Calculated properties

DFT (r2SCAN) run on monoclinic La3Ni2Ge4(100) slab (C2/m, #12), La termination above Ge and Ni and, on the other side, Ge termination above Ni finished: mean surface energy = 1.32 J/m², mean tensile surface stress averaged over directions = 0.5 N/m